Simulation summary

Within r²SCAN, NiPdCu4 (P4/mmm, #123) is found to have a bulk modulus B0 of 177 GPa.